Calculated properties

formula; space group; case; theory; remark; result
bare (110) face of molybdenum; -; (2,4-dimethylpentadienyl)(ethylcyclopentadienyl)ruthenium adsorbed, 1.12 nm² cell; r2SCAN+rVV10; "crowded by its periodic images; the adsorbed molecule has a nearly broken bond"; "shortest distance from the molecule's Ru to the surface's Mo 2.34 Å; shortest distance from the molecule's C to the surface's Mo 2.22 Å; elongation of the molecule's most stretched Ru-C bond on adsorption 118 %; net Bader charge of the adsorbed molecule -2.35 e"
amorphous HfO₂ surface bearing 6.7 OH groups per nm²; -; "reaction O-H* + HfCp2Cl2 → O-Hf(C5H5)Cl2* + CpH (HfCp2Cl2 = dichlorobis(cyclopentadienyl)hafnium) at a full inhibitor layer of acetylacetone (enol) (bound by Hacac + OH* → C5H7O2* + H2O; 3.3 per nm²), 1.19 nm² cell, gas at 10 Pa"; transition-state theory on optB88-vdW//r2SCAN+rVV10; "not checked against measurements; from a constrained structure, not a true saddle; one patch of a glass that a learned potential made; with estimated vibrations"; log10 of the rate constant of the reaction from the adsorbed state in s⁻¹ (250 °C) -27.1
Σ9 (114)[1-10] symmetric tilt grain boundary in CsCl-type IrAl; -; -; LAK + Landauer transport; the same calculation in r2SCAN missed its lab check on pure metals' clean boundaries; "specific resistance 9.47 fΩ m²; mean electron reflection probability 72.9 %; Landauer conductance per area 0.07695 ×10¹⁵ S/m²"
amorphous Al₂O₃ surface bearing 7.2 OH groups per nm²; -; "reaction C4H4N* + H2 → pyrrole + H* at a full inhibitor layer of pyrrole (bound by pyrrole + OH* → C4H4N* + H2O; 2.7 per nm²), 1.11 nm² cell, gas at 10 Pa"; transition-state theory on optB88-vdW//r2SCAN+rVV10; "r2SCAN+rVV10 missed its lab check on layers' densities and losses; a higher saddle may lie on the way; one patch of a glass that a learned potential made; the slab has a lower form"; "log10 of the net rate per site in s⁻¹, ignoring competing reactions (150 °C) -18.9; log10 of the net rate per site in s⁻¹, ignoring competing reactions (250 °C) -14.8; log10 of the net rate per site in s⁻¹, ignoring competing reactions (350 °C) -12.1; log10 of the net rate per site in s⁻¹, ignoring competing reactions (450 °C) -10.1"
CHCCHC* fragmentation step giving CCHC* + CH* on an Ir(111) slab; -; -; rev-vdW-DF2; a much lower path may exist; "C-C distance in the transition state (breaking bond) 2.36 Å; magnitude of the transition state's imaginary frequency (rigid slab) 211 cm-1; net Bader charge on the adsorbate in the transition state -0.85 e; zero-point correction to the forward barrier -0.06 eV"
(In, Y)-codoped w-AlN with In on 16.7% and Y on 16.7% of cation sites; -; stress-free, one quasi-random Al32In8Y8N48 cell; DFT-LDA; -; "static permittivity perpendicular to c (at fixed strain) 10.07; static permittivity along c (at fixed strain) 12.11"
pair of neutral Zn and La atoms in vacuum; -; lowest electronic state found, relative to the separate atoms; scalar-relativistic r2SCAN; "not checked against measurements; r2SCAN's free La atom has a configuration that isn't the lowest in CCSD(T)"; "interaction energy (1 Å apart) 170.1 eV; interaction energy (1.1 Å apart) 109.5 eV; interaction energy (1.2 Å apart) 72.44 eV; interaction energy (1.3 Å apart) 48.68 eV; interaction energy (1.4 Å apart) 32.92 eV; interaction energy (1.5 Å apart) 22.34 eV"
Ti₅Si₃; #193; Ru substitutional on Si; RPBE on r2SCAN geometries; not checked against measurements; solution energy (against bulk Ru and bulk Si) 1.68 eV
gas-phase fragmentation of the NbOF₃⁻ anion to O⁻ and neutral NbF₃; -; -; ωB97M-V//ωB97X-D3(BJ); "not checked against measurements; unsure, as CCSD(T) disagrees; a ground state's spin is unsure"; dissociation energy at 0 K 7.29 eV
reaction of H₃PO₄ with Y(OH)F(H₂O)–OY(OH)₂(H₂O) (model compound for Y₂O₃) that cleaves the Y–O linkage in aqueous solution; -; 3 further explicit waters, etchant at 1 mol/L, a path on which the metal first binds the new group; ωB97M-V/SMD//B3LYP-D4; "this method missed its lab check; the vibrations don't confirm a saddle; includes the metal's uptake of water; the metal may hold too few waters; forms with a further bridge, which can be much lower, were left out"; Gibbs energy of the fourth transition state relative to the separated reactants (Y-O breaks, 25 °C) -139.7 kJ/mol
a-C:H network whose H atomic fraction is 36% (represented by C₉₆H₅₄); -; one Ne atom, at one cell's bottleneck, in a ring of 21 C atoms, centred 1.44 Å from the nearest atom of the undisturbed glass, closest contact Ne to H 1.91 Å, at the transition state; r2SCAN+rVV10; the glass is a bond-switching model; "harmonic wavenumber of the guest with the glass held still (highest mode) 300 cm-1; harmonic wavenumber of the guest with the glass held still (2nd highest mode) 140 cm-1"
+2 charged peroxide defect (self-trapped holes) in amorphous InGaZnO₄ with a low density of 4.75 g cm⁻³; -; on atoms within a few Å of an O site at the top of the valence band, originally bonded to Zn at 1.91 Å, Zn at 1.98 Å, In at 2.06 Å; DD-PBE0; "a learned potential made the glass; not checked against measurements, and a related check on crystals missed; a single hole may be bound too weakly; one site in one model"; effective correlation energy U 0.26 eV